DFT results

[r2SCAN+rVV10 shifted to the HSE06 gap] C13H10BrNO2 (P-1): refractive index at 589 nm at 27° to the c axis = 1.61, RI at 589 nm (vibration direction 11° from a) = 1.94, RI at 589 nm (vibration direction 32° from b) = 2.37
[r2SCAN+U] PbMoF5 (C2/c): E_above_hull = 26 meV/atom, volumetric mass density = 5.34 g/cm³, SOC-corrected formation energy = -2.617 eV/atom
[r2SCAN] Cu2CdSnS4 (Pmn21): energy separation between the two highest valence bands = 0.00 eV
[r2SCAN] ScNi4Sn6 (I-42m): number of 5p electrons per tin atom in filled states = 2.8, normalized first moment of the occupied Sn 5p projected density of states about EF = -3.87 eV